Simulation summary

zirconium titanate (P2₁2₁2), (010)-plane biaxial strain: -1.5%, cell clamped out of plane
functional: PET-OMat-S (machine-learned potential)
ΔE vs. the undeformed cell: 7.188 meV per atom
mean biaxial stress (tension positive): -6.871 GPa

BiInSb₄Te₉, isolated sheet, biaxially strained in plane by +1.6%
functional: PBEsol
harmonic mean of the directional hole effective masses: 0.420 m0
ΔE vs. the undeformed cell: 3.534 meV per atom
average in-plane stress (tensile positive): 1.112 N/m

FeNiCdZn (Pmm2), ε_biax = -1.2% in the (001) plane
functional: MACE-MPA-0 (machine-learned potential)
mean atomic volume: 14.4 Å³ per atom

AgCuAl (P3m1), at 6 GPa
functional: PET-OMat-S (machine-learned potential)
lowest q = 0 optical phonon frequency ν_opt (minus sign if imaginary): 70.85 cm-1

MgAs₂O₆ (Cmmm)
functional: PBE0@PBE
theoretical direct band gap: 2.681 eV

Sn₂CGe (P-4m2)
functional: r2SCAN
remark: without LO-TO splitting
ω_max(Γ): 478 cm-1

PtLi₃Sn₄ (P2/m)
functional: LDA
density of states within about 0.2 eV of the Fermi energy: 0.373 states/eV per atom

PtAu (Pm-3m)
functional: rSCAN
mean atomic volume: 16.6 Å³ per atom

InGaAl₂O₆ (R3), ε_biax = -1.2% in the (0001) plane
functional: WC
harmonic mean of the directional hole effective masses: 1.732 m0

CuSiSb2 (P4/mmm), at 6 GPa
functional: rSCAN
theoretical electronic band gap: 0.00 eV

Ba3Ti2SnO9 (Pmm2)
functional: PBE
formation enthalpy: -2.79 eV atom⁻¹

Os₄HgPb (P-6m2)
functional: SCAN
density of states within about 0.2 eV of the Fermi energy: 0.804 states/eV per atom
spin polarization near the Fermi level: -16.90 %
maximum site-projected spin moment: 0.810 μ_B